| crystal | space group | system | method | result |
|---|---|---|---|---|
| Pd₂GeSi | P2₁ | ε_biax = +1.6% in the (001) plane | DFT-PBEsol | maximum distance from Ge to its first-shell neighbors 3.336 Å; strain perpendicular to the (001) plane -3.203 % |
| Pd₂Ni₂GeSi₃ | Pm | -1.5% [001] uniaxial strain | DFT-PBE | maximum distance from Ge to its first-shell neighbors 2.704 Å; avg. transverse strain εT 0.579 % |
| Ge₂SSe₃ | C2 | ε_biax = +2% in the (100) plane | DFT-PBE | maximum distance from Ge to its first-shell neighbors 2.404 Å; strain perpendicular to the (100) plane -1.946 % |
| SnGeSe₄ | P2/m | ε_biax = -3% in the (100) plane | PBE+D3(BJ) | maximum distance from Ge to its first-shell neighbors 2.577 Å; strain perpendicular to the (100) plane 3.384 % |
| Pt₂Ni₂GeSi₃ | Pm | ε_biax = -1.6% in the (001) plane | DFT-PBEsol | maximum distance from Ge to its first-shell neighbors 2.780 Å; strain perpendicular to the (001) plane 1.737 % |
| Ni₄GeSi | Pmn2₁ | +1% [010] uniaxial strain | DFT-PBEsol | maximum distance from Ge to its first-shell neighbors 2.725 Å; avg. transverse strain εT -0.315 % |
| SnGeSi₂O₈ | Immm | -1% [100] uniaxial strain | DFT-r2SCAN | maximum distance from Ge to its first-shell neighbors 2.006 Å; avg. transverse strain εT 0.318 % |
| Zn₂GeSiN₄ | P2₁ | -1% [100] uniaxial strain | DFT-PBE | maximum distance from Ge to its first-shell neighbors 1.876 Å; avg. transverse strain εT 0.242 % |
| ZnGeO₂ | Cmc2₁ | P = 4.5 GPa | rev-vdW-DF2 | maximum distance from Ge to its first-shell neighbors 1.888 Å; ΔV/V0 -4.395 % |
| HfGe3O8 | Cmmm | -1.2% biaxial strain in the (001) plane | DFT-r2SCAN | maximum distance from Ge to its first-shell neighbors 1.932 Å; strain perpendicular to the (001) plane 0.806 % |
| Ti₂SiGeO₈ | Imm2 | ε_biax = -2% in the (001) plane | DFT-r2SCAN | maximum distance from Ge to its first-shell neighbors 1.906 Å; strain perpendicular to the (001) plane 1.417 % |
| Ge3Si3N8 | Imm2 | +2% biaxial strain in the (001) plane | DFT-PBE | maximum distance from Ge to its first-shell neighbors 2.028 Å; strain perpendicular to the (001) plane -1.502 % |
| SnGeBi₂Te₅ | Cm | +3.6% [100] uniaxial strain | DFT-PBEsol | maximum distance from Ge to its first-shell neighbors 3.206 Å; avg. transverse strain εT -0.776 % |
| Si₂GeN₄ | P2₁/m | +2% [100] uniaxial strain | DFT (LDA) | maximum distance from Ge to its first-shell neighbors 1.851 Å; avg. transverse strain εT -0.560 % |
| Ge₄SSe₃ | Pmm2 | P = 1.5 GPa | rev-vdW-DF2 | maximum distance from Ge to its first-shell neighbors 2.805 Å; ΔV/V0 -3.936 % |
| Ta2Si2CGe3 | Cmm2 | at 12 GPa | DFT (LDA) | maximum distance from Ge to its first-shell neighbors 2.858 Å; ΔV/V0 -9.536 % |
| W4GeSi7 | Pm | -1.6% biaxial strain in the (001) plane | DFT-PBE | maximum distance from Ge to its first-shell neighbors 2.696 Å; strain perpendicular to the (001) plane 0.634 % |
| Ge₈SSe₇ | Pm | ε_biax = -1.5% in the (001) plane | rev-vdW-DF2 | maximum distance from Ge to its first-shell neighbors 2.610 Å; strain perpendicular to the (001) plane 0.489 % |
| Pt₄GeSi₃ | Pm | +2.4% [100] uniaxial strain | DFT-PBEsol | maximum distance from Ge to its first-shell neighbors 2.928 Å; avg. transverse strain εT -0.809 % |
| ZnGeCSe | I2₁2₁2₁ | ε_biax = +3% in the (100) plane | DFT-PBEsol | maximum distance from Ge to its first-shell neighbors 1.973 Å; strain perpendicular to the (100) plane -3.498 % |
| Si₂GeO₆ | C222 | - | DFT-r2SCAN | maximum distance from Ge to its first-shell neighbors 1.727 Å |
| AuCu₃Ge₄ | P2/m | +3% [100] uniaxial strain | DFT-PBEsol | maximum distance from Ge to its first-shell neighbors 2.658 Å; avg. transverse strain εT -0.865 % |
| IrNiGeSi | Pmc21 | +3.6% uniaxial strain along [001] | DFT-r2SCAN | maximum distance from Ge to its first-shell neighbors 2.783 Å; avg. transverse strain εT -1.465 % |
| SnSi₃Ge₄ | Amm2 | P = 4 GPa | DFT-PBE | maximum distance from Ge to its first-shell neighbors 2.566 Å; ΔV/V0 -5.356 % |